Simulation summary

Compound; Symmetry; Method; Result
SrLa2O4; Cmcm; r²SCAN shifted to the HSE06 gap; "refractive index for 589 nm light polarised parallel to the a-axis 2.01; n (E ∥ b, λ = 589 nm) 2.00; refractive index at 589 nm for light polarized along c 1.95"
K3Li2AuF9; C2/m; r²SCAN shifted to the HSE06 gap; "index of refraction at 589 nm for light polarized 4° from the c-axis 1.71; refractive index at 589 nm for light polarized at 45° to a 1.74; principal refractive index at 589 nm (44° from b) 2.04"
Na3CuSe2; R-3c; r²SCAN+rVV10 shifted to the HSE06 gap; "refractive index at 589 nm (E ⊥ c) 2.03; refractive index at 589 nm for light polarized along c 2.30"
PrAlH6; R-3m; r²SCAN shifted to the HSE06 gap; "refractive index at 589 nm (E ⊥ c) 2.45; refractive index at 589 nm for light polarized along c 2.48"
Pr4O3Br4; Pmm2; r²SCAN shifted to the HSE06 gap; "refractive index for 589 nm light polarised parallel to the a-axis 2.96; n (E ∥ b, λ = 589 nm) 2.70; refractive index at 589 nm for light polarized along c 2.47"
BaGe2As2; P4_2mc; r²SCAN+rVV10 shifted to the HSE06 gap; "refractive index at 589 nm (E ⊥ c) 4.82; refractive index at 589 nm for light polarized along c 4.28"
KBC4N4; I4_1/a; r²SCAN shifted to the HSE06 gap; "refractive index at 589 nm (E ⊥ c) 1.58; refractive index at 589 nm for light polarized along c 1.56"
RbAgBe2F6; C2/c; r²SCAN shifted to the HSE06 gap; "n(589 nm) for E ⊥ bc 1.45; n (E ∥ b, λ = 589 nm) 1.46; refractive index at 589 nm for light polarized along c 1.46"